We ran one-shot HSE06 on r2SCAN+rVV10 orbitals and geometries on an unsupported (111) nanosheet comprising 4 cationic layers of orthorhombic Pca21-ZrO2 (polar axis c, with 4 H2O taken up on each face and 1 × (H⁺ taken off on the positive face and H⁺ added on the negative face) per 46 Å² cell) (remark: not checked against measurements) and found that its surface energy per unit area (mean of both faces, relative to the crystal and free H2O at 0 K) is -0.18 J m-2, its total energy referenced to the bulk monoclinic (P21/c) crystal and isolated H2O molecules at T = 0 K is -1.9 meV per cation, its E(parent bulk) − E(monoclinic P21/c bulk) is 62.4 meV per cation and its reaction energy per cell of the bare film taking up H2O (negative when exothermic) is -7.991 eV.